Simulation summary

[r2SCAN+rVV10] WTeSe4 in P2/m (remark: doubtful: the cell and its end members may not have kept one structure): excess enthalpy over a mechanical mixture of R-3m TeSe2 and R-3m WSe2 = 79.28 meV per atom